Calculated properties

[rev-vdW-DF2 on r2SCAN+rVV10 geometries] amorphous hydrogenated silicon carbide (a-SiC:H) containing 42 at.% hydrogen (Si40C44H60 model), reaction Si-Si + H2O → Si-OH + H-Si of one molecule with one Si-Si bond, lowest found in a search over such bonds (remark: the same calculation in r2SCAN+rVV10 missed its lab check on reaction energies; the glass is a bond-switching model): energy change on reaction, starting from the free gas and the gas-free glass (negative when favoured) = -1.27 eV
[rev-vdW-DF2//r2SCAN+rVV10] hydroxylated monoclinic HfO2(-111), with 2.3 terminal OH and 2.3 bridging OH per nm², reaction OH* + MeSO3H → O3SMe* + H2O (surface group's replacement), 1.31 nm² cell (remark: not checked against measurements): net reaction energy including product desorption, from separated reactants to separated products = -1.10 eV, E(separated products, best site found) − E(separated reactants) = -1.48 eV, reaction energy to the adsorbed product state, referenced to the separated reactants, before desorption = -2.25 eV, product desorption energy = 1.15 eV
[r2SCAN+rVV10] Si(111) capped by a monolayer of H, one on each topmost Si, etch step (*Si)3SiF + F(g) → (*Si)2SiF2 + *Si• (F• breaking the Si-Si back bond), 1.15 nm² cell (remark: not checked against measurements): reaction energy relative to the separated reactants = -3.54 eV
[r2SCAN+rVV10//rev-vdW-DF2] CH2CHCH* ⟶ CH2CHC* + H* at the Si-terminated (011) facet of PtSi (lattice constants b < a < c) (remark: not checked against measurements): reaction energy at infinite separation of the adsorbed species = 1.02 eV
[rev-vdW-DF2] loss of one N atom from adsorbed CH3N to the surface, forming CH3* and N*, on Al-terminated RuAl(100) (remark: not checked against measurements): reaction energy at infinite separation of the adsorbed species = -0.31 eV
[optB88-vdW//rev-vdW-DF2] dissociation of SiBr2I* into SiBrI* and Br* on the Si-terminated TiSi(210) surface (lattice parameters b < c < a) (remark: not checked against measurements): reaction energy at infinite separation of the adsorbed species = -0.25 eV
[RPBE//rev-vdW-DF2] the reaction SiIOH* → OH* + SiI* on Si-terminated tetragonal MoSi2(112) (remark: not checked against measurements; the surface itself rearranges): reaction energy at infinite separation of the adsorbed species = -0.35 eV
[rev-vdW-DF2] loss of one H atom from adsorbed CH3CH(CH3)CH3 to the surface, forming CH3CH(CH2)CH3* and H*, on Al-terminated Al3Ta(110) (remark: not checked against measurements): reaction energy at infinite separation of the adsorbed species = 0.60 eV
[rev-vdW-DF2] reaction Co(acac)* + O* → Co(CH3C(O)CHC(CH2)O)* + OH* on Co(0001), acac: acetylacetonate (remark: this method puts whole depositions too far uphill): reaction energy at infinite separation of the adsorbed species = -0.09 eV
[rev-vdW-DF2] the reaction MoO(NH)(OH)* → MoO(NH)* + OH* on Mo/N-terminated β-Mo2N(001) (remark: this method puts whole depositions too far uphill): reaction energy at infinite separation of the adsorbed species = -0.04 eV
[rev-vdW-DF2//r2SCAN+rVV10] bare Mo(110), reaction AlEt3 → C6H14Al* + H* (by C-H scission; AlEt3 = triethylaluminium) at a full inhibitor layer of aniline (bound by aniline → C6H6N* + ½ H2; 2.6 per nm²), 1.54 nm² cell (remark: not checked against measurements; other bonds change too): ΔE_rxn (separated reactants → adsorbed products) = 0.37 eV
[RPBE//rev-vdW-DF2] the reaction CHCHCO* → CCHCO* + H* on Rh(111) (remark: not checked against measurements): reaction energy at infinite separation of the adsorbed species = 0.02 eV
[optB88-vdW//rev-vdW-DF2] Al(acac)I* → AlI* + acac* on the Al/Sc-terminated Al3Sc(111) surface, acac: acetylacetonate (remark: this method puts whole depositions too far uphill): reaction energy at infinite separation of the adsorbed species = 0.37 eV
[RPBE//r2SCAN+rVV10] otherwise clean Si0.5Ge0.5(001)-2×1, strained to the lattice of Si (−2.0%), reaction SiH2Cl* → SiHCl* + H* (decomposition of an adsorbed fragment; the group's H moves to a surface Si atom that is two bonds from its site, and its Si atom bonds to a surface Ge atom that is two bonds from its site) at the two atoms of one dimer (Si-SiH2Cl and Si-Cl), 2.36 nm² cell (remark: not checked against measurements; one random arrangement of the alloy): ΔE_rxn, product at the best site found = -0.46 eV
[ωB97M-V//r2SCAN+rVV10] methyl-terminated amorphous SiO2 with residual OH (2.8 Si-CH3 and 1.4 OH per nm²), a model of SiOCH, reaction Ru(tmm)(CO)3 → Ru(tmm)(CO)2* + CO (Ru(tmm)(CO)3 = tricarbonyl(trimethylenemethane)ruthenium) at a full inhibitor layer of acetic acid (bound by AcOH + OH* → C2H3O2* + H2O; 0.7 per nm²), 1.45 nm² cell (remark: not checked against measurements; one patch of a glass that a learned potential made; the slab may have a lower form): ΔE_rxn (separated reactants → adsorbed products) = 0.59 eV, net reaction energy with reactants and products at infinite separation = 0.75 eV
[optB88-vdW//r2SCAN+rVV10] Cu (111), bare, reaction Ru(tmm)(CO)3 → Ru(CO)3* + tmm* (Ru(tmm)(CO)3 = tricarbonyl(trimethylenemethane)ruthenium) at a full inhibitor layer of aniline (bound by aniline → C6H6N* + ½ H2; 5.4 per nm²), less one molecule per cell,, 1.48 nm² cell (remark: not checked against measurements): ΔE_rxn (separated reactants → adsorbed products) = 1.54 eV